Calculated properties

With optB88-vdW, we obtain for cubic LiVPtCd in F-43m an average volume per atom of 15.4 Å³/atom.
With PET-OMAD-S (machine-learned potential), we obtain for tetragonal Ir2GaB2 in I4/mmm an average volume per atom of 11.2 Å³/atom.
With PET-OMat-S (machine-learned potential), we obtain for rhombohedral BaPb3 in R-3m an average volume per atom of 34.8 Å³/atom.
Calculations on triclinic SnTeS4 in P-1 (P-1 atomic arrangement with 50% mixed pairs) with rev-vdW-DF2 yield an average volume per atom of 24.0 Å³/atom.